compound & system & method & remark & distance of closest approach (at 1000 eV) [Å] & distance of closest approach (at 3000 eV) [Å] \\
\hline
isolated neutral S–Rh atom pair & head-on approach along the lowest potential curve found, at the stated c.m. energy & scalar-relativistic r2SCAN & not checked against measurements & 0.547 & 0.3746 \\